DFT results

With hybrid DFT (HSE06), we obtain for SnZnSeTe [Cm] a calculated widest DOS gap near the Fermi level E_F of 0.757 eV and a calculated ε(lowest unoccupied) − ε(highest occupied) of 0.757 eV.

Calculations on a (010) slab of thallium iodide TlI3 [Pnma] (6.2 Å thick layer) with DFT (PBEsol) yield a surface formation energy of 0.06 J m⁻².

With TM, we obtain for a (001) slab of Ca-Au-Al compound CaAuAl2 [Cmcm] (10.5 Å thick layer) a DOS within ~0.2 eV of E_F of 0.538 states/eV per atom.

Calculations on A15 V3Au with r²SCAN-L yield a DOS within ~0.4 eV of E_F of 1.420 states/eV per atom.